{"compound": "trigonal ordered Al0.75Ga0.25Sb", "space_group": "P3m1", "method": "MACE-MPA-0 (machine-learned potential)", "remark": "doubtful: the cell and its end members may not have kept one structure", "energy of mixing from AlSb and GaSb in the P63mc structure [meV/atom]": -2.392}